Simulation summary

## NbCo2Al (space group P4/mmm)
PET-OMat-S (machine-learned potential) results
min. optical phonon freq. at Γ (imag. as negative): 160.9 cm-1

## Hf1 O6 Sr2 Zr1 (space group I4/m)
DFT (PBE) results
min. optical phonon freq. at Γ (imag. as negative): -84.22 cm-1

## Ge1 Nb2 Se1 (space group Imm2)
PET-MAD-S 1.6 (machine-learned potential) results
min. optical phonon freq. at Γ (imag. as negative): 142.2 cm-1

## Cr1 Fe1 Te2 (space group P-3m1)
SevenNet-l3i5 (machine-learned potential) results
min. optical phonon freq. at Γ (imag. as negative): 98.67 cm-1

## MgCdZn2O4 (space group P3m1)
DFT (PBEsol) results
min. optical phonon freq. at Γ (imag. as negative): 45.85 cm-1

## VNiF (space group R3m)
PET-OMAD-S (machine-learned potential) results
min. optical phonon freq. at Γ (imag. as negative): 135.5 cm-1

## Cd2 Hg1 Mg2 S5 (space group R3m)
PET-MAD-S 1.6 (machine-learned potential) results
min. optical phonon freq. at Γ (imag. as negative): 23.89 cm-1

## Cu5 Pt1 (space group Cmmm)
MEAM (force field) results
min. optical phonon freq. at Γ (imag. as negative): 102.1 cm-1